{"compound": "reidite (ZrSiO4)", "space_group": "I41/a", "system": "neutral silicon-on-zirconium antisite defect, 24-atom cell, from the pure elements", "method": "SevenNet-l3i5+D3(BJ) (machine-learned potential)", "formation energy [eV]": 5.82}
{"compound": "α-TiCl3", "space_group": "R-3", "system": "neutral titanium self-interstitial, 32-atom cell, Ti-rich", "method": "PBE+D3(BJ)", "formation energy [eV]": -0.77}